Computed values

tetragonal Sn4AgCa5 [P4/mmm]
functional: r2SCAN
wavelength of the dip in reflectivity: 460 nm
reflectance at the dip minimum: 39 %

monoclinic Zn4Mg5 [C2/m]
functional: r2SCAN
wavelength of the dip in reflectivity: 650 nm
reflectance at the dip minimum: 77 %

tetragonal Al3CaSi [I4mm]
functional: r2SCAN
wavelength of the dip in reflectivity: 700 nm
reflectance at the dip minimum: 53 %

cubic Zn6V [Fm-3m]
functional: r2SCAN
wavelength of the dip in reflectivity: 530 nm
reflectance at the dip minimum: 41 %

hexagonal Mg2CuSe3 [P6_3/mcm]
functional: r2SCAN
wavelength of the dip in reflectivity: 530 nm
reflectance at the dip minimum: 9 %

ZrNiPtZn [F-43m]
functional: r2SCAN
wavelength of the dip in reflectivity: 580 nm
reflectance at the dip minimum: 38 %

tetragonal Co4Ba3Si16 [I4/mmm]
functional: r2SCAN
wavelength of the dip in reflectivity: 490 nm
reflectance at the dip minimum: 49 %

Nb4In2CN [P-3m1]
functional: r2SCAN
wavelength of the dip in reflectivity: 560 nm
reflectance at the dip minimum: 47 %